DFT results

reaction SiH3Cl* → SiH3* + Cl* on Si-terminated C54-TiSi2(111) precovered with 10.3 Cl per nm², in-plane cell area 1.36 nm² by harmonic transition-state theory on optB88-vdW//rev-vdW-DF2 (remark: the same calculation in rev-vdW-DF2 missed its lab check on clean surfaces' barriers; the layer has a lower arrangement that the search missed; the barrier may be too high, as the path starts above the reactants' lowest state; the surface itself rearranges; counts from the reactant's rearranged layer; the top may be too high, as its layer is in a higher form than the reactant's; may include a further rebuilding of the surface) → log10 of the reactive sticking probability at 300 °C, assuming no blocking by the layer -23.4
the reaction Cu(hfac)2* → Cu(hfac)* + hfac* on Al-terminated θ-CuAl2(001) precovered with 3.8 C2H5 per nm², 1.83 nm² cell, hfac: hexafluoroacetylacetonate by harmonic transition-state theory on RPBE//rev-vdW-DF2 (remark: the surface itself rearranges; may be too fast, as any rise to the separated fragments isn't counted; further bonds break past the saddle) → log10 of the reactive sticking probability at 300 °C, assuming no blocking by the layer -19.4
the reaction Ru(Me-amd)2(CO)2* → Ru(CH3NC(CH3)NCH2)(Me-amd)(CO)2* + H* on Ru(0001) precovered with 10.1 H per nm², 1.59 nm² cell, Me-amd: N,N'-dimethylacetamidinate by harmonic transition-state theory on RPBE//rev-vdW-DF2 (remark: the search may have missed a lower arrangement of the layer; any barrier to entering the layer is left out; may be too fast, as any rise to the separated fragments isn't counted) → log10 of the reactive sticking probability at 300 °C, assuming no blocking by the layer -23.8
reaction Ir(acac)3* → Ir(CH3C(O)CC(CH3)O)(acac)2* + H* on Ir(111) precovered with 1.2 acac per nm², 1.61 nm² cell, acac: acetylacetonate by harmonic transition-state theory on r2SCAN+rVV10//rev-vdW-DF2 (remark: the same calculation in rev-vdW-DF2 missed its lab check on clean surfaces' barriers; any barrier to entering the layer is left out; may be too fast, as any rise to the separated fragments isn't counted) → log10 of the reactive sticking probability at 300 °C, assuming no blocking by the layer 0.0
H loss from Mo(N(CH3)2)4* to give Mo(CH3NCH2)(N(CH3)2)3* and H* on Mo(110) in the presence of 11.4 Si adatoms per nm², in-plane cell area 1.75 nm² by harmonic transition-state theory on RPBE//rev-vdW-DF2 (remark: may be too fast, as any rise to the separated fragments isn't counted) → log10 of the reaction probability per gas-surface collision at 300 °C -14.9
elementary step SiI2* + * → SiI* + I* on tetragonal MoSi2(112) with Si termination by harmonic transition-state theory on RPBE//rev-vdW-DF2 → log10 of the reaction probability per gas-surface collision at 300 °C 0.0
reaction Al(CH3CH(CH2)CH3)3* → Al(CH3CH(CH2)CH3)2* + CH3CH(CH2)CH3* on Al/Ni-terminated NiAl(110) precovered with 1.8 (Cp) per nm², in-plane cell area 1.64 nm² by harmonic transition-state theory on optB88-vdW//rev-vdW-DF2 (remark: the same calculation in rev-vdW-DF2 missed its lab check on clean surfaces' barriers; the saddle has no imaginary mode on a rigid slab; getting through the layer probably has a higher barrier; may be too fast, as any rise to the separated fragments isn't counted) → log10 of the reactive sticking probability at 300 °C, assuming no blocking by the layer 0.0
reaction Rh(C2H4)2(Cp)* → Rh(cyclo[CCHCHCHCH])(C2H4)2* + H* on Rh(111) precovered with 5.7 NH per nm², in-plane cell area 1.57 nm² by harmonic transition-state theory on rev-vdW-DF2 (remark: this method missed its lab check on clean surfaces' barriers; any barrier to entering the layer is left out; may be too fast, as any rise to the separated fragments isn't counted) → log10 of the reactive sticking probability at 300 °C, assuming no blocking by the layer -3.5
the reaction cyclo[CH2CH2CH2CH2CHCH]* → cyclo[CH2CH2CH2CHCHCH]* + H* on Al-terminated Al3Ti(110) by harmonic transition-state theory on RPBE//rev-vdW-DF2 → log10 of the reaction probability per gas-surface collision at 300 °C -16.5
the reaction SiI3N(C(CH3)(NCH3))(CH3)* → Me-amd* + SiI3* on Si-terminated MnP-type RhSi(011) (axes b < a < c), Me-amd: N,N'-dimethylacetamidinate by harmonic transition-state theory on r2SCAN+rVV10//rev-vdW-DF2 (remark: the same calculation in rev-vdW-DF2 missed its lab check on barriers; only an estimate, as no saddle converged; a reactant or product has no intact minimum; further bonds break past the saddle) → log10 of the reaction probability per gas-surface collision at 300 °C -0.1
elementary step SiH2Cl2* → SiHCl2* + H* at the Si/Ti-terminated (0001) surface of Ti5Si3 by harmonic transition-state theory on rev-vdW-DF2 (remark: this method missed its lab check on barriers; the saddle has no imaginary mode on a rigid slab; the program warned about an electronic state; it probably has a faster way to split) → log10 of the reaction probability per gas-surface collision at 300 °C 0.0
the reaction AlH2Cl* → AlHCl* + H* on Al/Ir-terminated IrAl(110) by harmonic transition-state theory on optB88-vdW//rev-vdW-DF2 (remark: the same calculation in rev-vdW-DF2 missed its lab check on barriers) → log10 of the reaction probability per gas-surface collision at 300 °C 0.0
H transfer from adsorbed Si3H8 to the Ni/Si-terminated NiSi(010) surface (unit cell with b < a < c) to give SiH3SiHSiH3* and H* by harmonic transition-state theory on optB88-vdW//rev-vdW-DF2 (remark: the same calculation in rev-vdW-DF2 missed its lab check on barriers; further bonds break past the saddle) → log10 of the reaction probability per gas-surface collision at 300 °C 0.0
reaction Ru(acac)2(CO)2* → Ru(CH3C(O)CC(CH3)O)(acac)(CO)2* + H* on Al-terminated RuAl(100) precovered with 1.9 acac per nm², 1.61 nm² cell, acac: acetylacetonate by harmonic transition-state theory on RPBE//rev-vdW-DF2 (remark: the barrier may be too high, as the path starts above the reactants' lowest state; any barrier to entering the layer is left out; may be too fast, as any rise to the separated fragments isn't counted) → log10 of the reactive sticking probability at 300 °C, assuming no blocking by the layer -23.8
conversion of the SiI3OC(CH3)(CHC(CH3)(O)) adsorbate to acetylacetonate and SiI3 adspecies at the Si-terminated (011) face of PtSi (Miller indices for a unit cell with b < a < c), acac: acetylacetonate by harmonic transition-state theory on RPBE//rev-vdW-DF2 (remark: only an estimate, as no saddle converged) → log10 of the reaction probability per gas-surface collision at 300 °C -6.5
elementary step AlH(CH3)2* → AlH(CH3)* + CH3* on RhAl(110) with mixed Al/Rh termination by harmonic transition-state theory on RPBE//rev-vdW-DF2 (remark: only an estimate, as no saddle converged) → log10 of the reaction probability per gas-surface collision at 300 °C 0.0
CH3CHCH2* decomposition to CH2CHCH2* + H* over Co/Si-terminated CoSi(100) with 15.4 atoms/nm² of predeposited silicon, in-plane cell area 1.17 nm² by harmonic transition-state theory on rev-vdW-DF2 (remark: this method missed its lab check on clean surfaces' barriers; the barrier may be too high, as the path starts above the reactants' lowest state; the surface itself rearranges; the layer rearranges into a higher form than its reference, and a lower one may exist) → log10 of the reaction probability per gas-surface collision at 300 °C -4.0